Calculated properties

r2SCAN predicts that VPt2Ag (P4/mmm) has a reflectance (450 nm) of 61 %, a reflectance (550 nm) of 65 %, a reflectance (633 nm) of 62 % and a reflectance (650 nm) of 61 %.